TASK run on Al2O3/In0.5Ga0.5As(110) interface with a nearby indium vacancy, in In0.5Ga0.5As, 7.0 Å off interface 2, lower face (110) of In0.5Ga0.5As against Al2O3, bonded to 4 As (remark: one site in one model; one charge is only metastable; the defect moves or rebonds away from this site; the same calculation in HSE06 missed its lab check) finished: +3/+1 CTL relative to the In0.5Ga0.5As VBM = -0.15 eV, +2/+1 CTL relative to the In0.5Ga0.5As VBM = -0.45 eV
TASK run on As vacancy near the pseudomorphic In0.5Ga0.5As/InP(001) interface, distance into In0.5Ga0.5As from interface 1: 6.6 Å, first coordination shell of 2 Ga and 2 In (remark: one site in one model; one charge is only metastable; the same calculation in HSE06 missed its lab check) finished: +3/+2 CTL relative to the In0.5Ga0.5As VBM = -0.24 eV, +3/+1 CTL relative to the In0.5Ga0.5As VBM = -0.51 eV, +2/+1 CTL relative to the In0.5Ga0.5As VBM = -0.77 eV